DFT results

1. Na4Ca2SiP4 (space group Cc): r2SCAN shifted to the HSE06 gap calculated excess of the optical onset over the energy gap 0.29 eV, direct absorption onset at α = 10 μm⁻¹ 3.01 eV, direct optical absorption coefficient α at λ = 589 nm 2.1 per μm, ideal solar cell efficiency for a 0.5 μm thick absorber with direct absorption only 20.9 %